{"formula": "Ta₄N₄SeS₃", "sg": "I4mm, tetragonal", "xc": "PET-OMat-S (machine-learned potential)", "vt (polycrystal) [km s⁻¹]": 2.874, "elastic Debye temperature θD [K]": 404.7}
{"formula": "Sr2MgWO6", "sg": "I4/m", "case": "neutral Mg vacancy, 40-atom cell", "xc": "LAK", "net magnetic moment of the simulation cell (spin only) [μ_B]": 2, "largest on-site spin moment [μ_B]": 0.186}
{"formula": "Ge₇Si₃", "sg": "R3m, rhombohedral", "case": "neutral vacant silicon site (site 3 of 3), 30-atom supercell", "xc": "DFT-PBEsol", "average outward displacement of the defect's nearest neighbors [Å]": -0.373, "largest atomic shift in the host crystal [Å]": 0.644}
{"formula": "vanadium pentoxide", "sg": "Pmmn, orthorhombic", "xc": "DFT-r2SCAN", "theoretical bandgap energy [eV]": 1.7, "experimental value": "optical gap = 2.2 eV (orthorhombic, single crystal, optical absorption edge)"}
{"formula": "SnSi2Ge3", "sg": "P3m1", "xc": "DFT-r2SCAN", "a-axis length [Å]": 4.041, "lattice constant c [Å]": 20.11}
{"formula": "Zr₆CN₅", "sg": "P2/m, monoclinic", "case": "neutral vacant nitrogen site (site 3 of 3), 24-atom supercell", "xc": "DFT (LDA)", "density of states within about 0.4 eV of the Fermi energy [states/eV per atom]": 0.302}
{"formula": "RbCs₃Br₂I₂", "sg": "R-3m, rhombohedral", "case": "(10-10) slab, 4.5 Å thick film", "xc": "DFT-PBE", "CBM depth below vacuum [eV]": 2.5}
{"formula": "Ga3P2As", "sg": "P3m1", "xc": "DFT (LDA)", "remark": "doubtful: it includes the strain energy of another functional's geometry", "ΔHf [eV per atom]": -0.4}
{"formula": "PdAu4", "sg": "C2/m", "xc": "DFT-PBE", "density of states within about 0.2 eV of the Fermi energy [states/eV per atom]": 0.323}
{"formula": "cesium silver antimony chloride double perovskite", "sg": "Fm-3m, cubic", "xc": "DFT-r2SCAN", "CBM effective mass [m_0]": 0.36}
{"formula": "zinc-blende SiGe", "sg": "F-43m", "case": "neutral H interstitial, 54-atom cell, Ge-rich", "xc": "DFT-PBE", "formation energy E_f [eV]": 1.5}
{"formula": "Al5InAs6", "sg": "P31m", "xc": "DFT (LDA)", "remark": "doubtful: it includes the strain energy of another functional's geometry", "ΔHf [eV per atom]": -0.4}
{"formula": "Pa", "sg": "Fm-3m", "case": "La substituting for Pa, 1 in 27", "xc": "DFT-PBEsol", "density of states within about 0.4 eV of the Fermi energy [states/eV per atom]": 1.903}
{"formula": "Mn₂P₂As₃Cl₃", "sg": "P31m, trigonal", "case": "isolated sheet, 1 ML", "xc": "DFT-PBE", "theoretical bandgap energy [eV]": 0.0}
{"formula": "Cu4I3Cl", "sg": "P-43m", "xc": "SCAN", "remark": "doubtful: it includes the strain energy of another functional's geometry", "ΔHf [eV per atom]": -0.3}
{"formula": "SnSi₃C₄", "sg": "R3m, rhombohedral", "case": "indium on the tin site, 1 of 4 replaced", "xc": "DFT-PBE", "a-axis length [Å]": 3.211, "lattice constant c [Å]": 32.02, "doped-site bond distance d_avg, averaged over the 4 nearest neighbours [Å]": 2.149, "volumetric strain based on volume per atom [%]": -0.186}
{"formula": "Ba₂SiGeO₆", "sg": "P2₁, monoclinic", "xc": "DFT-PBEsol", "ΔE_mix vs. P212121 BaGeO₃ and P212121 BaSiO₃ [meV per atom]": 3.951, "hole eff. mass (directional harmonic avg.) [m_0]": 4.969}
{"formula": "B3PSb2", "sg": "P3m1", "case": "Te substituting for Sb (site 1 of 2), under +1% of biaxial strain in the (0001) plane ({111} on the underlying cubic axes), 1 in 8", "xc": "DFT-PBE", "theoretical max. energy gap near EF [eV]": 0.594, "theoretical HOMO-LUMO gap [eV]": 0.000}
{"formula": "NbSSe", "sg": "R3m, rhombohedral", "xc": "rev-vdW-DF2", "cell volume per atom [Å^3/atom]": 21}
{"formula": "Ni2MnIn", "sg": "Fm-3m", "case": "(110) surface, 4.3 Å film", "xc": "DFT-PBE", "surface energy γ [J/m²]": 1.3}
{"formula": "orthorhombic tridymite (SiO2)", "sg": "C2221", "case": "(110) surface, 4.4 Å film", "xc": "DFT-PBEsol", "CBM depth below vacuum [eV]": 2.8, "experimental value": "SiO2 (amorphous): electron affinity = 0.9 eV (298 K)"}
{"formula": "tetragonal zircon bismuth vanadate", "xc": "DFT-r2SCAN", "remark": "doubtful: it includes the strain energy of another functional's geometry", "ΔHf [eV per atom]": -2.1}
{"formula": "K₂SbNbO₆", "sg": "Pmm2, orthorhombic", "case": "neutral vacant oxygen site (site 5 of 5), 40-atom supercell", "xc": "WC", "theoretical HOMO-LUMO gap [eV]": 0.000}
{"formula": "hcp thallium", "case": "neutral boron interstitial, 36-atom supercell at -1% equibiaxial strain parallel to (0001), pure elements as reservoirs", "xc": "DFT-PBE", "formation energy E_f [eV]": 2.8}